DFT results

Q: What does rev-vdW-DF2 give for MoO₂Cl₂/TaC(100), clean surface (adsorbed without dissociation, 0.78/nm²)?
A: The min. d(O–Ta), adsorbate O to surface Ta is 2.02 Å.